DFT results

Task: estimate the DFT-PBE result for PdNiGe2 (P21/c, no. 14).
Answer: shortest Ni–neighbor distance in the first coordination shell 2.399 angstrom and longest Ni bond length in the first coordination shell 2.946 angstrom

Q: What does DFT-PBEsol give for BaNi2As2 (C2/m, no. 12)?
A: The shortest Ni–neighbor distance in the first coordination shell is 2.319 angstrom and the longest Ni bond length in the first coordination shell is 2.373 angstrom.

Task: estimate the DFT-PBE result for Zr2PtNiSi4 (Pm, no. 6).
Answer: shortest Ni–neighbor distance in the first coordination shell 2.408 angstrom and longest Ni bond length in the first coordination shell 2.733 angstrom

Task: estimate the DFT-PBEsol result for PtPd2NiSi4 (Pm, no. 6).
Answer: shortest Ni–neighbor distance in the first coordination shell 2.346 angstrom and longest Ni bond length in the first coordination shell 2.824 angstrom

Task: estimate the DFT-PBE result for Ir3Ni3Cd8 (C2/m, no. 12).
Answer: shortest Ni–neighbor distance in the first coordination shell 2.553 angstrom and longest Ni bond length in the first coordination shell 3.237 angstrom

Q: What does DFT (LDA) give for Pt4PdNi3Si8 (Pm)?
A: The shortest Ni–neighbor distance in the first coordination shell is 2.273 angstrom and the longest Ni bond length in the first coordination shell is 2.823 angstrom.

Q: What does DFT-PBE give for Fe4CoPtNi4 (Pm, no. 6)?
A: The shortest Ni–neighbor distance in the first coordination shell is 2.507 angstrom and the longest Ni bond length in the first coordination shell is 2.639 angstrom.

Q: What does DFT-PBE give for RuCo5Ni (Cm, no. 8)?
A: The shortest Ni–neighbor distance in the first coordination shell is 2.480 angstrom and the longest Ni bond length in the first coordination shell is 2.546 angstrom.

Q: What does DFT-PBE give for Fe3CoNi2 (C2/m)?
A: The shortest Ni–neighbor distance in the first coordination shell is 2.490 angstrom and the longest Ni bond length in the first coordination shell is 2.561 angstrom.

Task: estimate the DFT (LDA) result for AgAuNi4Sn4 (Pm, no. 6).
Answer: shortest Ni–neighbor distance in the first coordination shell 2.462 angstrom and longest Ni bond length in the first coordination shell 2.779 angstrom

Task: estimate the DFT-PBEsol result for PtNiGe2 (P21/c, no. 14).
Answer: shortest Ni–neighbor distance in the first coordination shell 2.355 angstrom and longest Ni bond length in the first coordination shell 2.868 angstrom

Q: What does DFT-PBE give for NiFe (C2/m, no. 12)?
A: The shortest Ni–neighbor distance in the first coordination shell is 2.460 angstrom and the longest Ni bond length in the first coordination shell is 2.586 angstrom.